Compound	Symmetry	Theory	V/N [Å³ per atom]
Ag8Sn3	C2/m	DFT-r2SCAN	19.1
BaIrGa3	Pm-3m	DFT-r2SCAN	22.8